DFT results

With HSEsol, we obtain for AuCuO in P21/m, monoclinic ((100)-plane biaxial strain: +1%) a theoretical lowest direct bandgap of 1.462 eV.